Computed values

compound	space group	method	remark	result	experiment
Mg4CdHgZn2S8	Cm	PET-MAD-S 1.6 (machine-learned potential)	-	G_VRH 21.43 GPa; E_Hill 57.63 GPa; highest zone-center phonon frequency of the computed cell 363.6 1/cm; energy of mixing ΔE_mix (reference states: Mg2CdZnS4 and Mg2HgZnS4, both in space group Pm) 0.117 meV/atom	-
hexagonal AgAuBi2Sr2	P-6m2, hexagonal	PBE	doubtful	G_VRH 11.13 GPa; E_Hill 30.37 GPa; elastic stiffness c11 75.23 GPa; elastic stiffness c12 64.92 GPa; elastic stiffness c13 14.88 GPa; elastic stiffness c33 40.95 GPa	-
monoclinic Hf2NiPt5Si8	Pm, monoclinic	SevenNet-l3i5 (machine-learned potential)	-	G_VRH 17.95 GPa; E_Hill 51.90 GPa; isotropic Poisson ratio (VRH) 0.446; longitudinal acoustic velocity (polycrystalline average) 4.159 km s⁻¹; polycrystalline transverse sound velocity 1.302 km s⁻¹; elastic-constant Debye temperature TD 175.8 K	-
trigonal GaInSb2	P3m1, trigonal	PET-MAD-S 1.6 (machine-learned potential)	-	G_VRH 24.62 GPa; E_Hill 62.35 GPa; elastic stiffness c11 79.66 GPa; elastic stiffness c12 29.91 GPa; elastic stiffness c13 21.43 GPa; elastic stiffness c33 95.42 GPa	-
rhombohedral Hg2SSe2TeZn2	R3m, rhombohedral	Stillinger-Weber (force field)	-	G_VRH 25.30 GPa; E_Hill 67.40 GPa; elastic stiffness c11 107.6 GPa; elastic stiffness c12 53.30 GPa; elastic stiffness c13 44.53 GPa; elastic stiffness c33 103.0 GPa	-
rhombohedral NiSi4Ti	R-3m, rhombohedral	PET-OMat-S (machine-learned potential)	-	G_VRH 63.91 GPa; E_Hill 163.1 GPa; elastic stiffness c11 188.5 GPa; elastic stiffness c12 94.86 GPa; elastic stiffness c13 72.72 GPa; elastic stiffness c33 235.9 GPa	-
orthorhombic NbScSi4	Amm2, orthorhombic	SevenNet-l3i5 (machine-learned potential)	-	G_VRH 60.93 GPa; E_Hill 159.0 GPa	-
cubic AlF12Ga3	Im-3m, cubic	PET-MAD-S 1.6 (machine-learned potential)	-	G_VRH 65.75 GPa; E_Hill 168.5 GPa; highest zone-center phonon frequency of the computed cell 698.4 1/cm; isotropic Poisson ratio (VRH) 0.281; longitudinal acoustic velocity (polycrystalline average) 7.597 km s⁻¹; polycrystalline transverse sound velocity 4.191 km s⁻¹	-
rock-salt SSr	-	PET-OMAD-S+D3(BJ) (machine-learned potential)	-	G_VRH 34.55 GPa; E_Hill 86.23 GPa; elastic stiffness c11 136.4 GPa; elastic stiffness c12 17.25 GPa; elastic stiffness c44 23.59 GPa; isotropic Poisson ratio (VRH) 0.248	-
Si3Ge5	P-43m	r²SCAN	-	G_VRH 60.81 GPa; E_Hill 146.2 GPa; elastic stiffness c11 142.9 GPa; elastic stiffness c12 51.04 GPa; elastic stiffness c44 73.36 GPa; isotropic Poisson ratio (VRH) 0.202	-
cubic Al4AsP3	P-43m, cubic	LDA	-	G_VRH 45.55 GPa; E_Hill 115.7 GPa; highest zone-center phonon frequency of the computed cell 435.0 1/cm; energy of mixing ΔE_mix (reference states: AlAs and AlP, both in space group F-43m) 4.211 meV/atom; isotropic Poisson ratio (VRH) 0.270; empirically predicted hardness HV 6.878 GPa	-
cubic Pd	Fm-3m, cubic	PET-OMAD-S (machine-learned potential)	-	G_VRH 32.33 GPa; E_Hill 92.17 GPa; elastic stiffness c11 219.8 GPa; elastic stiffness c12 198.9 GPa; elastic stiffness c44 65.59 GPa; isotropic Poisson ratio (VRH) 0.425	shear modulus = 50 GPa (fcc, 293 K), Young's modulus = 124 GPa (fcc), C11 = 227.1 GPa (fcc, 298 K), C12 = 171 GPa (fcc, single crystal), C44 = 71.37 GPa (single crystal, 293 K, ultrasonic), Poisson's ratio = 0.39 (296 K, annealed)
cubic antiperovskite Ca3GeO	Pm-3m	PBEsol	doubtful	G_VRH 51.79 GPa; E_Hill 122.1 GPa; elastic stiffness c11 131.3 GPa; elastic stiffness c12 29.29 GPa; elastic stiffness c44 52.31 GPa; isotropic Poisson ratio (VRH) 0.179	-
monoclinic GeSSeSn	Pm, monoclinic	rVV10	-	G_VRH 16.36 GPa; E_Hill 41.48 GPa; isotropic Poisson ratio (VRH) 0.267	-
W2Mo5	C2/m	SevenNet-l3i5 (machine-learned potential)	-	G_VRH 55.15 GPa; E_Hill 155.3 GPa; isotropic Poisson ratio (VRH) 0.408; longitudinal acoustic velocity (polycrystalline average) 5.322 km s⁻¹; polycrystalline transverse sound velocity 2.097 km s⁻¹; elastic-constant Debye temperature TD 280.6 K	-
orthorhombic As2Ga2In3P3	Imm2, orthorhombic	SevenNet-0 (machine-learned potential)	-	G_VRH 25.17 GPa; E_Hill 65.61 GPa	-